Computed values

| crystal | space group | system | theory | result |
|---|---|---|---|---|
| LiYPdSi | F-43m, No. 216 | - | r2SCAN meta-GGA | ρ 5.750 g/cm3; mean NN distance 2.785 Å; a-axis length 6.432 Å; average of the 8 shortest interatomic distances from the Si site 2.785 Å |
| LaYGaSi | Amm2, No. 38 | - | r2SCAN meta-GGA | ρ 5.410 g/cm3; mean NN distance 2.830 Å; a-axis length 4.038 Å; b lattice parameter 4.440 Å; length of lattice vector c 11.15 Å; average of the 2 shortest interatomic distances from the Si site 2.562 Å |
| LaPdGe | I4_1md, No. 109 | - | r2SCAN meta-GGA | ρ 7.596 g/cm3; mean NN distance 2.752 Å; a-axis length 4.289 Å; length of lattice vector c 15.12 Å; average of the 3 shortest interatomic distances from the Pd site 2.498 Å |
| Sr3PbO4 | Pm-3m, No. 221 | - | HSE06 hybrid DFT | ρ 6.438 g/cm3; mean NN distance 2.582 Å; a-axis length 5.165 Å; average of the 6 shortest interatomic distances from the Pb site 2.582 Å |
| TaV3Zn2C2 | P3m1 | - | r2SCAN meta-GGA | ρ 8.117 g/cm3; mean NN distance 2.206 Å; a-axis length 2.965 Å; length of lattice vector c 13.12 Å; average of the 12 shortest interatomic distances from the Zn site 2.863 Å |
| TiTaMnNi | F-43m, No. 216 | +1% biaxial strain in the (001) plane | r2SCAN meta-GGA | ρ 10.30 g/cm3; mean NN distance 2.618 Å; minimum distance from Ti to its nearest neighbors 2.618 Å; longest Ti bond length in the first coordination shell 2.618 Å; ε_zz (z normal to the (001) plane) -1.126 % |
| Sn3SSe2 | C2/c | - | r2SCAN meta-GGA | ρ 5.748 g/cm3; mean NN distance 2.923 Å; a-axis length 7.267 Å; b lattice parameter 12.65 Å; length of lattice vector c 7.287 Å; angle between the a and c axes of the conventional cell 109.6 ° |
| Al2RuGa3 | R-3m, No. 166 | - | DFT (PBEsol) | ρ 6.530 g/cm3; mean NN distance 2.629 Å; a-axis length 5.153 Å; length of lattice vector c 12.08 Å; average of the 16 shortest interatomic distances from the Al site 3.012 Å |